amorphous InGaZnO4 cooled from the melt at 270 K/ps, O atom (neighbours Ga at 1.89 Å (which has 4 O), In at 2.08 Å (3 O), In at 2.17 Å (5 O); 3.21 Å from the defect) at an O vacancy holding one H (charge 0; as H on metal; the missing O was bonded to 2 In, 1 Ga and 1 Zn; nearest metals Ga at 1.8 Å, Zn at 2.0 Å, In at 2.3 Å, In at 3.6 Å and In at 3.7 Å)
functional: LAK on r2SCAN geometries
remark: a learned potential made the glass; this form is never the stable one in HSE06
s-orbital spin population in the atom's PAW sphere: 0.007 electrons
p-orbital spin population in the atom's PAW sphere: 0.065 electrons